First-principles data

Sc₂RuZn₂(110) surface (I4/mmm), 4.5 Å thick
functional: GGA-PBEsol
workfunction: 4.1 eV

TiTaAl(101̄0) surface (P6₃/mmc), 15.8 Å thick
functional: SCAN+rVV10
workfunction: 4.0 eV

Ca₂Pd₂Bi, (100)-oriented film, around 8 Å in thickness, indices relative to the ordered structure's axes
functional: GGA-PBEsol
workfunction: 2.9 eV

Zr₂Ti₃RuN₆(010) surface (C2/m), 13.8 Å thick
functional: HSE
workfunction: 2.7 eV